Simulation summary

Au2Be in I4/mmm
functional: RPBE + Boltzmann transport with electron-phonon scattering
remark: the same calculation in r2SCAN missed its lab check
electrical resistivity due to phonon scattering at 295 K, current along a: 9.18 μΩ cm
phonon-limited electrical resistivity along c at 295 K: 9.05 μΩ cm
resistivity due to phonon scattering at T = 295 K (1/σ_avg, with σ averaged over directions): 9.14 μΩ cm
phonon-limited electron mean free path at 295 K, calculated as ρλ divided by the phonon-limited resistivity: 9.83 nm

NiAs-type IrSn
functional: PBEsol + Boltzmann transport
remark: the same calculation in r2SCAN missed its lab check
electrical resistivity due to phonon scattering at 295 K, current along a: 7.69 μΩ cm
phonon-limited electrical resistivity along c at 295 K: 16.9 μΩ cm
phonon-limited electrical resistivity at 295 K, averaged over directions: 9.40 μΩ cm

Ir
functional: PBEsol + Boltzmann transport with electron-phonon scattering
ρ_ph(295 K): 4.26 μΩ cm
phonon-limited electron mean free path at 295 K, calculated as ρλ divided by the phonon-limited resistivity: 8.64 nm

LuAu2 in I4/mmm
functional: RPBE + Boltzmann transport with electron-phonon scattering
remark: the same calculation in r2SCAN missed its lab check
electrical resistivity due to phonon scattering at 295 K, current along a: 9.53 μΩ cm
phonon-limited electrical resistivity along c at 295 K: 7.39 μΩ cm
resistivity due to phonon scattering at T = 295 K (1/σ_avg, with σ averaged over directions): 8.69 μΩ cm
phonon-limited electron mean free path at 295 K, calculated as ρλ divided by the phonon-limited resistivity: 18.0 nm

LiCu2Ge in Fm-3m
functional: PBEsol + Boltzmann transport with electron-phonon scattering
remark: the same calculation in r2SCAN missed its lab check
ρ_ph(295 K): 6.64 μΩ cm
phonon-limited electron mean free path at 295 K, calculated as ρλ divided by the phonon-limited resistivity: 13.9 nm

HgIn in R-3m
functional: PBEsol + Boltzmann transport with electron-phonon scattering
remark: the same calculation in r2SCAN missed its lab check
electrical resistivity due to phonon scattering at 295 K, current along a: 15.7 μΩ cm
phonon-limited electrical resistivity along c at 295 K: 13.5 μΩ cm
resistivity due to phonon scattering at T = 295 K (1/σ_avg, with σ averaged over directions): 14.9 μΩ cm
phonon-limited electron mean free path at 295 K, calculated as ρλ divided by the phonon-limited resistivity: 5.50 nm

NiAs-type NiBi
functional: RPBE + Boltzmann transport
remark: the same calculation in r2SCAN missed its lab check
electrical resistivity due to phonon scattering at 295 K, current along a: 9.99 μΩ cm
phonon-limited electrical resistivity along c at 295 K: 14.7 μΩ cm
phonon-limited electrical resistivity at 295 K, averaged over directions: 11.2 μΩ cm

CaCu5-type SrCu5 in P6/mmm
functional: PBEsol + Boltzmann transport
remark: the same calculation in r2SCAN missed its lab check
electrical resistivity due to phonon scattering at 295 K, current along a: 13.2 μΩ cm
phonon-limited electrical resistivity along c at 295 K: 7.35 μΩ cm
phonon-limited electrical resistivity at 295 K, averaged over directions: 10.4 μΩ cm

La2CCl in R-3m
functional: r²SCAN + Boltzmann transport with electron-phonon scattering
remark: this method missed its lab check
electrical resistivity due to phonon scattering at 295 K, current along a: 33.9 μΩ cm
phonon-limited electrical resistivity along c at 295 K: 176 μΩ cm
resistivity due to phonon scattering at T = 295 K (1/σ_avg, with σ averaged over directions): 46.4 μΩ cm
phonon-limited electron mean free path at 295 K, calculated as ρλ divided by the phonon-limited resistivity: 4.59 nm

Al5Mo in R-3c
functional: r²SCAN + Boltzmann transport
remark: this method missed its lab check
electrical resistivity due to phonon scattering at 295 K, current along a: 20.1 μΩ cm
phonon-limited electrical resistivity along c at 295 K: 20.0 μΩ cm
phonon-limited electrical resistivity at 295 K, averaged over directions: 20.1 μΩ cm

L21 Cu2HfAl
functional: r²SCAN + Boltzmann transport with electron-phonon scattering
remark: this method missed its lab check
ρ_ph(295 K): 12.9 μΩ cm
phonon-limited electron mean free path at 295 K, calculated as ρλ divided by the phonon-limited resistivity: 9.19 nm

LiRhAl2 in Fm-3m
functional: RPBE + Boltzmann transport
remark: the same calculation in r2SCAN missed its lab check
ρ_ph(295 K): 9.25 μΩ cm
ρ_ph(373 K): 12.0 μΩ cm
ρ_ph(673 K): 22.4 μΩ cm

B2 PdCu in Pm-3m
functional: PBEsol + Boltzmann transport
remark: the same calculation in r2SCAN missed its lab check
ρ_ph(295 K): 4.41 μΩ cm
ρ_ph(373 K): 5.33 μΩ cm
ρ_ph(673 K): 8.01 μΩ cm

delta-Ni5Ga3, a < b setting
functional: PBEsol + Boltzmann transport
remark: the same calculation in r2SCAN missed its lab check
electrical resistivity due to phonon scattering at 295 K, current along a: 11.6 μΩ cm
phonon-limited electrical resistivity along b at 295 K: 16.0 μΩ cm
phonon-limited electrical resistivity along c at 295 K: 12.9 μΩ cm
phonon-limited electrical resistivity at 295 K, averaged over directions: 13.3 μΩ cm

hcp Zn in P63/mmc
functional: PBEsol + Boltzmann transport
electrical resistivity due to phonon scattering at 295 K, current along a: 5.20 μΩ cm
phonon-limited electrical resistivity along c at 295 K: 5.88 μΩ cm
phonon-limited electrical resistivity at 295 K, averaged over directions: 5.41 μΩ cm

Ru2Al3 in I4/mmm
functional: PBEsol + Boltzmann transport
remark: the same calculation in r2SCAN missed its lab check
electrical resistivity due to phonon scattering at 295 K, current along a: 6.53 μΩ cm
phonon-limited electrical resistivity along c at 295 K: 21.9 μΩ cm
phonon-limited electrical resistivity at 295 K, averaged over directions: 8.53 μΩ cm